Calculated properties

Within DFT-r2SCAN, La12Fe5C15 (P-62m) is found to have an average Bader charge of La of 1.55 e, an average Bader charge of Fe of 0.39 e and an average Bader charge of C of -1.37 e.
Within DFT-r2SCAN, Pd8Al2Si (No. 12) is found to have a DOS at E_F of 0.32 per eV per atom.
Within DFT-r2SCAN, SrRuO3 (No. 8) is found to have a hull distance of 51 meV per atom, an atomisation energy per atom of 5.32 eV atom⁻¹ and a density of 6.16 g/cm3. In the lab, SrRuO3 (orthorhombic, Pnma) shows a density of 6.484 g/cm³.
Fe3Ge2 (No. 187) was studied in DFT-r2SCAN, where its magnetic moment equals 1.4 μB/atom. Experiment gives Fe1.5Ge (alloy, Ni2In type, P63/mmc) a saturation moment per atom of 0.84 μB.